First-principles data

tetragonal La$_2$RhTl$_8$ in P4/mmm, #123 by DFT (r2SCAN) → reflectivity for light of wavelength 450 nm 56 %, reflectivity for light of wavelength 550 nm 64 %, reflectivity for light of wavelength 633 nm 69 %, reflectivity for light of wavelength 650 nm 70 %
NaOH·H2O in Pbca by r2SCAN+rVV10 → energy above the convex hull 0.0 meV/atom, cohesive energy (E$_{coh}$) 3.60 eV/atom, ρ 1.89 g/cm3 [experiment: density 1710 kg/m³, or 1.71 g/cm³]
trigonal Gd$_2$SnI$_2$ in P$\bar{3}$m1, #164 by r2SCAN+rVV10 shifted to the HSE06 gap → zero-frequency electronic refractive index 3.73, ε$_∞$ 13.9, refractive index at 589 nm 2.13, long-wavelength Δn 1.149, Δn(589 nm) 1.515, photon energy hν at the 1 per micron onset of direct absorption 0.71 eV
orthorhombic Ca$_4$Cu$_3$Ge in Pmm2, #25 by DFT (r2SCAN) → compression modulus 42 GPa
Fe3O4F2 in C2/m by r2SCAN+U shifted to the HSE06 gap → zero-frequency electronic refractive index 2.72, ε$_∞$ 7.38, refractive index at 589 nm 2.52, long-wavelength Δn 0.938, Δn(589 nm) 0.682, photon energy hν at the 1 per micron onset of direct absorption 1.54 eV
monoclinic C$_{12}$H$_{16}$CdK$_2$N$_{12}$O$_{16}$ in C2/m, #12 by r2SCAN+rVV10 → shortest O–H distance 0.98 Å, shortest N–H distance 1.03 Å, shortest C–O distance 1.22 Å, shortest C–N distance 1.35 Å, shortest Cd–N distance 2.30 Å, shortest K–O distance 2.78 Å
monoclinic K$_2$SrThSe$_4$ in P2/m, #10 by r2SCAN+rVV10 → energy above the convex hull 10 meV/atom, cohesive energy (E$_{coh}$) 4.59 eV/atom, ρ 4.69 g/cm3, formation enthalpy with spin-orbit coupling -1.975 eV/atom
Mg4PdPt5 in Pmmm by DFT (r2SCAN) → absorptive part of the interband relative permittivity at 0.5 eV 72, absorptive part of the interband relative permittivity at 0.75 eV 48, absorptive part of the interband relative permittivity at 1 eV 39, absorptive part of the interband relative permittivity at 1.25 eV 23, absorptive part of the interband relative permittivity at 1.5 eV 18, absorptive part of the interband relative permittivity at 2 eV 18